1. near-interface V_Ga-H defect in an Al<sub>2</sub>O<sub>3</sub>/As-terminated In<sub>0.5</sub>Ga<sub>0.5</sub>As(001) stack, depth 5.4 Å in the In<sub>0.5</sub>Ga<sub>0.5</sub>As, upper As-terminated (001) face against Al<sub>2</sub>O<sub>3</sub>, interface 1: DFT-HSE06 (remark: one site in one model; the defect moves or rebonds away from this site; includes a wider rearrangement of the stack; not checked against measurements) binding energy (positive if bound) relative to interstitial H 9.1 Å into the In0.5Ga0.5As (Fermi level at the VBM of In0.5Ga0.5As) 0.45 eV, binding energy (positive if bound) relative to interstitial H 9.1 Å into the In0.5Ga0.5As (Fermi level at mid-gap of In0.5Ga0.5As) 0.65 eV